Formula & Space group & Method & G_Hill [GPa] & Young's modulus (Voigt–Reuss–Hill average) [GPa] & c11 [GPa] & c12 [GPa] & c13 [GPa] & c33 [GPa] \\
\hline
trigonal InSbS3 & P3m1, no. 156 & MACE-MPA-0+D3(BJ) (machine-learned potential) & 14.41 & 38.17 & 81.34 & 44.59 & 19.65 & 36.29 \\